SrCaS2 (R-3m)
functional: PET-MAD-S 1.6 (machine-learned potential)
lowest optical-branch frequency at the BZ center (negative for an imaginary mode): 126.0 cm^-1